First-principles data

Within HSE06 hybrid DFT, NaMnF₃ (Pnma) is found to have a magnetization M of 0.00 Bohr magnetons per atom. Within r2SCAN+rVV10, Mg₂ScAlSe₅ (P3m1) is found to have a magnetization M of 0.00 Bohr magnetons per atom. Within r2SCAN meta-GGA, Fe₈C (I4/mmm) is found to have a mass per unit volume of 7.58 g cm⁻³, a cohesive energy of 4.94 eV atom⁻¹ and a N(E_F) of 0.463 per eV per atom. Within r2SCAN meta-GGA, Li3Sc3Ni2Pb3 (P3m1) is found to have a volume per atom of 17.7 Å^3/atom. NaSrSb (F-43m) was studied in r2SCAN+rVV10, where its magnetization M equals 0.00 Bohr magnetons per atom. Within r2SCAN+D4, NbSiBr₈ (C2/m) (without spin polarization) is found to have a calculated band-gap energy of 1.41 eV. Ga4SeS5 (Pmm2) (gap: HSE06, wavelength: 589, thickness: 500) was studied in r2SCAN+rVV10 with independent particles and HSE06's gap, at long wavelengths, where its static refractive index in the independent-particle approximation equals 2.42 and its long-wavelength birefringence in the independent-particle approximation equals 0.080. Within r2SCAN meta-GGA, AgCoF₃ (Imma) is found to have a volume per atom of 12.4 Å^3/atom. Li₄MnGaAs₃ (Pmmn) (double counting: following, kelvin: 600) was studied in PBEsol+DMFT at 600 K, paramagnetic, where its paramagnetic DMFT band gap equals 0.0 eV, its maximum single-axis long-lived local moment of the paramagnetic phase from DMFT equals 4.6 Bohr magnetons and its maximum root-mean-square z component of the instantaneous local moment in DMFT equals 4.64 Bohr magnetons. SrRu₂Ge₂ (I4/mmm) was studied in r2SCAN meta-GGA, where its ΔH_f equals -0.55 eV atom⁻¹. Within r2SCAN meta-GGA, Zn₃NiS₄ (R3m) is found to have a ΔH_f of -0.81 eV atom⁻¹. Zr₂Pd₂Sn (P4₂/mnm) was studied in r2SCAN meta-GGA, where its mass per unit volume equals 8.89 g cm⁻³, its signed distance to the hull of all other phases (positive above) equals 39 meV per atom, its cohesive energy equals 5.32 eV atom⁻¹ and its N(E_F) equals 0.58 per eV per atom.